Computed values

modified spinel zinc silicate, substitutional Cu impurity at the Zn site (Cu_Zn) (site 2 of 3), on 1 of 8 sublattice sites by MACE-MPA-0 (machine-learned potential) -> substitutional energy 2.20 eV